Computed values

BaTa(PO4)2 (C2/m)
functional: DFT (r2SCAN)
average Bader volume per Ba atom: 25.3 Å^3
average Bader volume per Ta atom: 10.8 Å^3
average Bader volume per P atom: 2.8 Å^3
average Bader volume per O atom: 16.2 Å^3

La<sub>3</sub>ZnGe (P-1, No. 2)
functional: DFT (r2SCAN)
magnetization: 0.081 T
P(E<sub>F</sub>): 24 %